DFT results

## CuAu14In in Amm2
r²SCAN results
first-neighbor distance r(Cu–Au): 2.84 Å
shortest Au–Au bond length: 2.86 Å
first-neighbor distance r(Au–In): 2.86 Å